Simulation summary

Calculations on wurtzite AlN with compensating vacancies on 2.08% of the cation sites and compensating vacancies on 2.08% of the N sites (stress-free, Al47N47 cell, uniform polarization reversal through the layered hexagonal structure) with HSE06 on r2SCAN+rVV10 geometries (remark: not checked against measurements) yield a switching barrier of 172.0 meV per formula unit.

Calculations on a surface Rh atom (bonded to 9 Rh, and to Mo of the adsorbate; 0.1 Å above the adsorbate-free surface's top heavy atom) beside the adsorbed product of the step MoF6 → MoF5* + F* on bare Rh(111) (coverage 1.01 per nm²) with RPBE ΔSCF on r2SCAN+rVV10 geometries (remark: its lab check passed, but had no case like this; the product may have lower forms) yield a core-level Rh 3d5/2 binding energy (from the Fermi level, calibrated to one measured line) of 307.59 eV and a core-level Rh 3d5/2 binding-energy shift (relative to the substrate's own line) of 0.37 eV.

Calculations on the reaction HfCl4 → HfCl3* + Cl* at a full inhibitor layer of diethyl sulfide (bound by Et2S → C2H5S* + C2H5*; 2.7 per nm²) on clean W(110) (1.48 nm² cell) with optB88-vdW//r2SCAN+rVV10 (remark: not checked against measurements; the top may be a constrained point on the way into the layer) yield a transition-state energy (relative to the separated reactants) of 0.09 eV and a shift of the transition-state energy by the inhibitor (inhibited less uninhibited surface, each at its best site) of 2.54 eV.

Calculations on the gas-phase dissociation NiCl2(NCMe)⁺ → NiCl(NCMe)⁺ + Cl (NCMe: acetonitrile) with ωB97M-V//ωB97X-D3(BJ) (remark: not checked against measurements; spin-contaminated) yield a dissociation energy at 0 K of 1.22 eV.